| Formula | Symmetry | System | Functional | Remark | Result |
|---|---|---|---|---|---|
| Co2ZnSn4 | R-3m | - | HSE06 | - | density of states within about 0.4 eV of the Fermi energy 0.372 states/eV per atom |
| Ru2IrSi3 | P4/mmm | (110) surface, 8.3 Å film | PBEsol | - | specific surface energy 1.26 J/m2 |
| LaAg2Sn | P63/mmc | (11-20) face, 11.9 Å thick film | PBEsol | - | work function 3.82 eV |
| Cd4Zn3S5Te2 | R3m | neutral copper at an interstitial site, 42-atom simulation cell, with respect to the elemental phases | PET-OMat-S (machine-learned potential) | - | ΔE_f 1.22 eV |
| CaFeNiAs2 | I-4m2 | (100) face, 7.9 Å thick film | HSEsol | not the ground state | work function 4.47 eV |
| ZrTi2Nb6 | C2/m | (010) face, 9.2 Å thick film | r2SCAN+SOC | - | work function 4.40 eV |
| CsRbKCdF5 | Imm2 | - | LDA | doubtful: it includes the strain energy of another functional's geometry | ΔE_f -2.71 eV/atom |
| Rb4CuSi2O7 | P-1 | - | DD-RSH-CAM | - | computed largest energy gap near the Fermi level 6.831 eV; computed energy gap between occupied and unoccupied states 6.831 eV; largest single-site spin moment (m_max) 0.837 μB |
| In2Si2O7 | Fd-3m | - | r2SCAN | - | Poisson's ratio (Voigt–Reuss–Hill average) 0.316; polycrystalline P-wave velocity 8.068 km s⁻¹; transverse sound velocity v_t of the polycrystalline aggregate 4.181 km s⁻¹; θ_D from elastic constants 656.4 K |
| CoSeS | P213 | - | PBEsol+DMFT | - | largest local d moment surviving at long times in the paramagnet 0.584 μB; maximum equal-time d-shell moment 1.470 μB |
| Hf2NiGe2 | C2/m | (010) face, 7.8 Å thick film | GAM | doubtful: it includes the strain energy of another functional's geometry | specific surface energy 2.22 J/m2 |
| SrFe2NAs | Cmcm | - | r2SCAN+rVV10 | - | density of states within about 0.4 eV of the Fermi energy 0.711 states/eV per atom |
| Lu3NiGa2InGe2 | Amm2 | - | r2SCAN | - | density of states within about 0.4 eV of the Fermi energy 0.395 states/eV per atom; ΔE_mix vs. P-62m Lu3NiGa2Ge3 and P-62m Lu3NiGa2In3 8.784 meV atom⁻¹ |
| BaH5O3Br | P4/nmm | chlorine atom occupying an oxygen lattice site (1-fold site), substituted fraction x = 1/12 | HSE06+D3(BJ) | - | computed largest energy gap near the Fermi level 5.317 eV; computed energy gap between occupied and unoccupied states 0.000 eV |
| Hf3Zr2S8Te2 | P-3m1 | Cl substituting for S (site 1 of 4), 1 in 32 | r2SCAN+D3(BJ) | - | lattice parameter a 3.693 Å; lattice constant c 30.49 Å; mean distance between the dopant and its 3 nearest neighbours 2.666 Å; change in average atomic volume -0.232 % |
| Sb8Te3 | C2/m | I substituting for Te (6-fold site), 1 in 9 | rVV10 | - | substitution energy -0.26 eV |
| WMoSe2Te2 | P3m1 | - | r2SCAN+D3(BJ) | - | lattice parameter a 3.412 Å; lattice constant c 27.21 Å |
| ZrCu7Al5 | Cm | - | r2SCAN | - | density of states within about 0.4 eV of the Fermi energy 0.276 states/eV per atom |
| In2Ga2S3Te | P3m1 | iodine atom occupying a sulfur lattice site (site 1 of 3), substituted fraction x = 1/12 | LDA | doubtful: it includes the strain energy of another functional's geometry | substitution energy 0.92 eV |
| ScNi5 | P6/mmm | aluminum atom occupying a nickel lattice site (6-fold site), 10% Al-doped | LDA | doubtful | net spin magnetic moment per cell 0.001 μB |
| ZrNi2Si2 | I4/mmm | cobalt atom occupying a nickel lattice site, substituted fraction x = 1/10 | HSE12s | - | density of states within about 0.4 eV of the Fermi energy 0.243 states/eV per atom; spin polarisation of the electronic states near the Fermi level -12.62 %; net spin magnetic moment per cell 6.647 μB; largest single-site spin moment (m_max) 1.748 μB |
| Hf3ZrPd4Cu4In4 | P-43m | - | r2SCAN | - | density of states within about 0.4 eV of the Fermi energy 0.386 states/eV per atom; ΔE_mix vs. F-43m ZrPdCuIn and F-43m HfPdCuIn -0.520 meV atom⁻¹ |
| CaCuSn | P4/nmm | Ni substituting for Cu, 1 in 8 | r2SCAN+rVV10 | - | density of states within about 0.4 eV of the Fermi energy 0.489 states/eV per atom |
| CaY8 | I4/mmm | - | PBEsol | - | elastic stiffness coefficient c33 54.45 GPa; elastic stiffness coefficient c44 31.49 GPa; Poisson's ratio (Voigt–Reuss–Hill average) 0.260; polycrystalline P-wave velocity 3.893 km s⁻¹; transverse sound velocity v_t of the polycrystalline aggregate 2.219 km s⁻¹; θ_D from elastic constants 232.3 K |